Simulation summary

compound	space group	case	method	remark	mh* (harmonic average over directions) [m₀]
ordered PbS0.25Se0.5Te0.25	Pmm2	-1.5% equibiaxial strain in (001)	rev-vdW-DF2	doubtful: the gap is so narrow that the bands may be inverted	0.173